Calculated properties

Calculations on diffusion of the interstitial O along the coincidence interface of Al3Sc(111) with Si-terminated 3C-SiC(111) (4:13 supercell match, relative rotation 13.9°, with the strain (4.1% and 4.1%) applied to SiC) with RPBE (remark: the same calculation in r2SCAN missed its lab check; an idealized interface) yield a segregation energy from the same defect in bulk Al3Sc (negative if bound) of -1.28 eV.

With DFT-r2SCAN, we obtain for diffusion of the pair of substitutional S and a vacancy on Al sites along the coincidence interface of Al3Sc(111) with Ta-terminated WC-type TaN(0001) (1:4 supercell match, relative rotation 0°, with the strain (-1.6% and -1.6%) applied to TaN) (remark: this method missed its lab check; an idealized interface) a segregation energy from the same defect in bulk Al3Sc (negative if bound) of -0.15 eV.